DFT results

GGA-PBEsol run on trigonal RbGeBiI6 (P312) finished: bulk modulus = 9 GPa
GGA-PBEsol run on orthorhombic HfZr2Ru4Ge4 (Immm) finished: bulk modulus = 195 GPa
r2SCAN meta-GGA run on tetragonal RbCdCl2Br (P4/mmm) finished: bulk modulus = 34 GPa
PET-MAD-S 1.6 (machine-learned potential) run on Ba4AsTe3 (Pm-3m) finished: bulk modulus = 33 GPa
GGA-PBEsol run on trigonal Ni3In2 (P-3m1) finished: bulk modulus = 129 GPa
MACE-MPA-0 (machine-learned potential) run on MoMnOsZn (F-43m) finished: bulk modulus = 211 GPa
r2SCAN meta-GGA run on InGeSb (R3m) finished: bulk modulus = 27 GPa
MACE-MPA-0 (machine-learned potential) run on tetragonal Pd4In3 (I4/mmm) finished: bulk modulus = 89 GPa
GGA-PBEsol run on orthorhombic CdV2O4 (Cmcm) (remark: not the ground state) finished: bulk modulus = 221 GPa
MEAM (force field) run on monoclinic Fe3MnNi8 (C2/m) finished: bulk modulus = 179 GPa
GGA-PBEsol run on orthorhombic PdSi2 (Pnnm) finished: bulk modulus = 146 GPa
MACE-MPA-0 (machine-learned potential) run on Mg2AuAlTe4 (I-42m) finished: bulk modulus = 41 GPa